{"formula": "Cd₃SnTe₄", "sg": "I-42m", "xc": "GGA-PBEsol", "electron effective mass [electron masses]": 0.24}
{"formula": "AsGa₅P₂Sb₂", "sg": "I-4m2", "xc": "LDA", "electron effective mass [electron masses]": 0.04}
{"formula": "Li2PbGeSe3S", "sg": "Cm", "xc": "GGA-PBEsol", "electron effective mass [electron masses]": 0.35}
{"formula": "CdHg₃S₂Te₂", "sg": "Amm2", "xc": "TASK", "electron effective mass [electron masses]": 0.04}
{"formula": "K₄Li₄Se₃Te", "sg": "Pm", "xc": "r²SCAN", "electron effective mass [electron masses]": 0.29}
{"formula": "ordered Sn₀.₅Si₀.₅O₂", "sg": "C222₁", "xc": "LAK", "electron effective mass [electron masses]": 0.51}
{"formula": "Cl₂OZn₂", "sg": "P-3m1", "xc": "rVV10", "electron effective mass [electron masses]": 0.28}
{"formula": "LaNaTe₂", "sg": "R-3m", "xc": "GGA-PBEsol", "electron effective mass [electron masses]": 0.47}
{"formula": "MgInAlSe4", "sg": "I-4", "xc": "mTASK", "electron effective mass [electron masses]": 0.39}
{"formula": "Ag₂K₂SeTe", "sg": "P-6m2", "xc": "HSE", "electron effective mass [electron masses]": 0.14}
{"formula": "vacancy-ordered double perovskite cesium hexachlorotellurate", "xc": "r²SCAN", "electron effective mass [electron masses]": 0.66}
{"formula": "CsMgBiBr6", "sg": "P312", "xc": "LDA", "electron effective mass [electron masses]": 0.89}
{"formula": "Cd4S2SeTe", "sg": "Cm", "xc": "GGA-PBEsol", "electron effective mass [electron masses]": 0.07}
{"formula": "aluminium niobate (AlNbO₄)", "sg": "Cmmm", "xc": "r²SCAN", "electron effective mass [electron masses]": 0.93}
{"formula": "Li₂O₄PTl", "sg": "I-42m", "xc": "HISS+SOC", "electron effective mass [electron masses]": 0.81}
{"formula": "Mg₃Se₂Te", "sg": "Imm2", "xc": "HLE16", "electron effective mass [electron masses]": 0.28}
{"formula": "Al₂As₅Ga₂In", "sg": "Cm", "xc": "PBEsol+D3(BJ)", "electron effective mass [electron masses]": 0.06}
{"formula": "Ag₂Br₂Cl₄InLi", "sg": "P1", "xc": "GGA-PBEsol", "electron effective mass [electron masses]": 0.38}
{"formula": "As₂CaSr₂", "sg": "P-3m1", "xc": "GLLB-SC", "electron effective mass [electron masses]": 0.46}
{"formula": "AsMgPPb", "sg": "I2₁2₁2₁", "xc": "r²SCAN+D3(BJ)", "electron effective mass [electron masses]": 0.06}
{"formula": "BrHTl", "sg": "Immm", "xc": "r²SCAN", "electron effective mass [electron masses]": 0.67}
{"formula": "Mg2CdC3N6", "sg": "C2/m", "xc": "GGA-PBEsol", "electron effective mass [electron masses]": 1.05}
{"formula": "AgF₄La", "sg": "P4/mmm", "xc": "LDA", "electron effective mass [electron masses]": 0.53}
{"formula": "Br₂Ca₃ISb", "sg": "P4/mmm", "xc": "LDA", "electron effective mass [electron masses]": 0.33}